Within optB88-vdW, CFN in I4mm, #107 is found to have a mean electron mass of 0.82 electron masses.
Within MS0, Co2N (cobalt nitride) in Pnnm, #58 (remark: doubtful: it relaxed to a cell whose proportions differ from the given one's by over 8%) is found to have a density of states within about 0.4 eV of the Fermi level of 0.718 states/eV per atom.
Within DFT-r2SCAN, L12 ZrAl3 in Pm-3m is found to have a bulk modulus of 112 GPa.
Cr2TaMoC4 in Pmm2 (+1.5% uniaxial strain along [010], other dimensions held) was studied in DFT (LDA), where its density of states within about 0.2 eV of the Fermi level equals 0.489 states/eV per atom.
Cd3Y3AgCuZn in P-6, #174 was studied in AM05 (remark: doubtful: it includes the strain energy of another functional's geometry), where its energy of formation equals -0.3 eV per atom.
La2Pt2SiGe3 in Amm2 was studied in DFT-r2SCAN, where its density of states within about 0.2 eV of the Fermi level equals 0.333 states/eV per atom.
Within Stillinger-Weber (force field), Cd2Zn3S3Se2 in R3m, #160 is found to have a volume of 23 Å³ per atom.
Within DFT-r2SCAN, ε-TaN in P-62m, #189 (+1.2% [1-100]/[11-20] shear strain) is found to have a mean distance to the nearest neighbour of 2.083 Å, a shortest distance from N to its first shell of neighbours of 2.039 Å and a longest distance from N to its first shell of neighbours of 2.172 Å.
Ti4TaC5 in I4/m (at 5 GPa) was studied in PET-OMAD-S (machine-learned potential), where its volume equals 10 Å³ per atom.
SnGe3Se2Te2 in R3m, #160 (under uniaxial strain of -1.5% in the [1-100] direction) was studied in rev-vdW-DF2 (remark: doubtful: the gap is so narrow that the bands may be inverted), where its mean electron mass equals 0.32 electron masses.
SrSiF6 in R-3, #148 (at the lattice parameters of SrGeF6) was studied in DFT (LDA) (remark: doubtful: it relaxed to a cell whose proportions differ from the given one's by over 8%), where its mean electron mass equals 0.52 electron masses.
BeAsP in Pna21, #33 was studied in DFT-HSE06, where its density equals 3.573 g/cm³, its mean distance to the nearest neighbour equals 2.178 Å, its lattice constant a equals 8.840 Å, its lattice constant b equals 4.914 Å, its lattice constant c equals 4.918 Å and its mean distance from the Be site to its 4 nearest neighbours equals 2.206 Å.
Within DFT-HSE06, the W-Co-Rh compound W2CoRh in P1, #1 is found to have a computed band gap of 0.0 eV.
the Zr-Pt-Ga-Bi compound Zr2Pt2GaBi in I-42d, #122 (biaxially strained by +2% in the (110) plane) was studied in DD-r2SCANH+SOC, where its computed smallest direct gap equals 1.019 eV.
Within rev-vdW-DF2, ScSeCl7 in P1, #1 (remark: doubtful) is found to have a mean electron mass of 3.52 electron masses.
AuCuIn2Bi4 in P3m1 (+1% biaxial strain in the (0001) plane, other dimensions held) was studied in DFT-r2SCAN, where its density of states within about 0.2 eV of the Fermi level equals 0.481 states/eV per atom, its energy relative to the unstrained cell equals 1.807 meV/atom and its mean in-plane stress, positive in tension equals 1.173 GPa.
Li9BiSb2 (lithium bismuth antimonide) in Immm, #71 (biaxially strained by +1.5% in the (001) plane) was studied in DFT (LDA) (remark: doubtful), where its mean electron mass equals 0.37 electron masses.
Cs2KMoCl6 (cesium potassium molybdenum chloride) in Fm-3m, #225 was studied in DFT-PBEsol, where its volume equals 31 Å³ per atom.
NdNi4Cu in Cmmm was studied in SevenNet-l3i5 (machine-learned potential), where its volume equals 14 Å³ per atom.
Ca2ZrSnO6 (calcium zirconium tin oxide) in Pmm2, #25 was studied in r2SCAN+rVV10 (remark: doubtful), where its hole mass (harmonic mean over directions) equals 1.606 m_e.
Within DFT-HSE06, the Cu-Pt-Ni-Al compound CuPtNi2Al2 in Amm2, #38 is found to have a density of states within about 0.2 eV of the Fermi level of 0.293 states/eV per atom.
HgBeP in P63/mmc was studied in DFT-PBEsol, where its volume equals 17 Å³ per atom.
Within DFT-PBEsol, Y3Ni4Ge4 (yttrium nickel germanide) in Immm, #71 is found to have a lowest optical phonon at the zone centre (negative if imaginary) of 86.94 cm⁻¹.
Within PET-OMat-S (machine-learned potential), VWB2 (vanadium tungsten boride) in Amm2, #38 is found to have a lowest optical phonon at the zone centre (negative if imaginary) of 218.7 cm⁻¹.